DFT results

r2SCAN+rVV10//rev-vdW-DF2 gives the reaction Ru(Me-amd)2(CO)2(g) + 2 BH3(g) → Ru(s) + 2 BH2N(C(CH3)(NCH3))(CH3)(g) + 2 CO(g) + H2(g) (Me-amd: N,N'-dimethylacetamidinate) (remark: this method missed its lab check, putting depositions too far uphill) a reaction energy (electronic) of -1.22 eV, a ΔG_rxn (200 °C, each gas at 1 bar) of -2.58 eV, a ΔG_rxn (300 °C, each gas at 1 bar) of -2.84 eV and a ΔG_rxn (400 °C, each gas at 1 bar) of -3.10 eV. rev-vdW-DF2 gives the reaction IrH(PF3)4(g) + 6 H2(g) + 11/3 NH3(g) → Ir(s) + 11/6 N2(g) + 4 PH3(g) + 12 HF(g) (remark: this method missed its lab check, putting depositions too far uphill) a reaction energy (electronic) of 10.69 eV, a ΔG_rxn (200 °C, each gas at 1 bar) of 4.70 eV, a ΔG_rxn (300 °C, each gas at 1 bar) of 3.53 eV and a ΔG_rxn (400 °C, each gas at 1 bar) of 2.37 eV. RPBE//rev-vdW-DF2 gives the reaction MoH2Cp2(g) + 4/3 (CH3)2NNH2(g) → Mo(s) + 2 cyclo[CH2CH2CH2CHCH](g) + 4/3 CH3NCH2(g) + 2/3 N2(g) (remark: this method missed its lab check, putting depositions too far uphill) a reaction energy (electronic) of -2.10 eV, a ΔG_rxn (200 °C, each gas at 1 bar) of -3.48 eV, a ΔG_rxn (300 °C, each gas at 1 bar) of -3.77 eV and a ΔG_rxn (400 °C, each gas at 1 bar) of -4.05 eV. r2SCAN+rVV10//rev-vdW-DF2 gives the reaction Rh(MeCp)(chd)(g) + 24 HCOOH(g) → Rh(s) + 36 CO(g) + 39/2 H2(g) + 12 H2O(g) (chd: 1,3-cyclohexadiene) (remark: this method missed its lab check, putting depositions too far uphill) a reaction energy (electronic) of 41.78 eV, a ΔG_rxn (200 °C, each gas at 1 bar) of 6.92 eV, a ΔG_rxn (300 °C, each gas at 1 bar) of 0.90 eV and a ΔG_rxn (400 °C, each gas at 1 bar) of -5.13 eV.